Calculated properties

formula; symmetry; system; theory; remark; result
Nb3Ti13; Amm2, no. 38; Ta-for-Ti substitution (Ta_Ti) (site 1 of 7), 1 in 26; r2SCAN+SOC; doubtful: it includes the strain energy of another functional's geometry; substitution energy 0.07 eV
PtSnS2Se2; C2/m, no. 12; atomically thin sheet, 1 layer; rev-vdW-DF2; doubtful; electron affinity 4.92 eV
A15 SnTa3; -; Cd-for-Sn substitution (Cd_Sn), 25% Cd; r²SCAN; -; "lattice constant a 5.292 Å; mean distance from the doped site to its 12 nearest neighbours 2.979 Å; change in volume per atom -0.178 %"
InGa4PSb4; R3m; (11-20) surface, 6.4 Å film; HSE; -; calculated band gap 0.66 eV